Computed values

Task: estimate the HISS result for GaBNSb (space group P3m1) (+3.6% biaxial strain in the (0001) plane).
Answer: calculated band-gap energy 0.00 eV

Task: estimate the r2SCAN result for SrInAlTe2Se2 (space group Pnc2).
Answer: average distance from Se to its 2 nearest neighbors 2.523 angstrom

Task: estimate the PBEsol+D3(BJ) result for ordered MgAs0.5P3.5 (space group P1) (+1% biaxial strain in the (001) plane).
Answer: calculated direct band gap 0.580 eV

Task: estimate the HSE06 result for SrNi2Si2N (space group I4/mmm).
Answer: elastic stiffness constant C33 305.5 GPa, elastic stiffness constant C44 67.26 GPa, VRH Poisson's ratio 0.300, polycrystalline longitudinal sound velocity 6.390 km/s, v_t (polycrystal) 3.413 km/s and Debye temperature from elastic constants 467.3 K

Task: estimate the rVV10 result for In6TeS5 (space group Cm) (remark: doubtful: the gap is so narrow that the bands may be inverted).
Answer: CBM effective mass 0.08 m_e

Q: What does SevenNet-0 (machine-learned potential) give for Ti2CoP (space group Amm2)?
A: The polycrystalline shear modulus in the Voigt-Reuss-Hill approximation is 47.13 GPa, the polycrystalline Young's modulus (Hill) is 129.9 GPa, the VRH Poisson's ratio is 0.378, the polycrystalline longitudinal sound velocity is 6.553 km/s, the v_t (polycrystal) is 2.903 km/s and the Debye temperature from elastic constants is 406.9 K.

Q: What does HISS give for Ba2GaNbO6 (space group Fm-3m)?
A: The calculated direct band gap is 5.572 eV.

Task: estimate the r2SCAN result for Cu2NiO2 (space group P-3m1).
Answer: ρ_calc 7.398 g/cm³, average nearest-neighbor distance ⟨d_NN⟩ 2.066 angstrom, lattice parameter a 2.842 angstrom, lattice constant c 6.987 angstrom and mean distance d_avg of the 4 nearest atoms from the Cu site 2.240 angstrom

Task: estimate the PET-OMat-S (machine-learned potential) result for CaLaMg4 (space group Imm2) (on the lattice of CaLaIn4) (remark: without LO-TO splitting).
Answer: maximum zone-center phonon frequency (no LO-TO splitting) 258 cm⁻¹

Q: What does TASK give for MgCd3Pb2O8 (space group R-3m)?
A: The CBM effective mass is 0.20 m_e.

Task: estimate the r2SCAN result for RhIn2 (space group Fm-3m) (on the lattice of AuIn2).
Answer: density of states within about 0.2 eV of the Fermi energy 0.556 states/eV per atom, ⟨v_F⟩ 8.021 10⁵ m/s, Drude ħω_p (rms average over x, y and z) 6.631 eV and mean ρ_0 × λ over crystal directions 9.803 10⁻¹⁶ Ω m²

Task: estimate the r2SCAN result for TiPtAl2 (space group P4/mmm).
Answer: ρ_calc 8.214 g/cm³, average nearest-neighbor distance ⟨d_NN⟩ 2.749 angstrom, lattice parameter a 3.977 angstrom, lattice constant c 3.796 angstrom and mean distance d_avg of the 12 nearest atoms from the Pt site 2.770 angstrom

Task: estimate the PBEsol result for ZnCdSn2O6 (space group R3).
Answer: CBM effective mass 0.17 m_e

Task: estimate the r2SCAN+D3(BJ) result for Cu2SnCl6 (space group R3) (-1.5% biaxial strain in the (0001) plane).
Answer: strain energy E_s 2.248 meV per atom and direction-averaged in-plane stress σ_ip (positive for tension) -1.090 GPa

Task: estimate the r2SCAN result for HgAlSeI (space group P3m1) (remark: without LO-TO splitting).
Answer: maximum zone-center phonon frequency (no LO-TO splitting) 437 cm⁻¹

Task: estimate the HSE06 result for TaRuCoZn (space group F-43m) (remark: without LO-TO splitting).
Answer: maximum zone-center phonon frequency (no LO-TO splitting) 256 cm⁻¹

Task: estimate the MACE-MPA-0 (machine-learned potential) result for Cd2BeZnS2Se2 (space group Pm).
Answer: formation energy from the elements -0.69 eV atom⁻¹

Q: What does r2SCAN-L give for SrAg2GaSi (space group I4mm)?
A: The volume per atom is 21.2 Å3/atom.

Task: estimate the SG4 result for Ir2PtNi (space group Pmmm).
Answer: v_t (polycrystal) 2.710 km/s and Debye temperature from elastic constants 379.3 K

Task: estimate the r2SCAN result for Al4AsS3 (space group I4/mmm) (+2.4% uniaxial strain along [001]).
Answer: volume per atom 17.5 Å3/atom

Task: estimate the r2SCAN+SOC result for RbK3N4F2 (space group Cm) (at 10 GPa).
Answer: volume per atom 15.2 Å3/atom

Q: What does r2SCAN give for Sr2Ca4P3At3 (space group C2/m) (remark: doubtful)?
A: The CBM effective mass is 0.48 m_e.

Q: What does r2SCAN give for Cd6Zn2SSe7 (space group P3m1)?
A: The volume per atom is 26.9 Å3/atom.

Task: estimate the r2SCAN+D3(BJ) result for TiZrSnS6 (space group Cm) (-0.8% biaxial strain in the (001) plane) (remark: without LO-TO splitting).
Answer: maximum zone-center phonon frequency (no LO-TO splitting) 365 cm⁻¹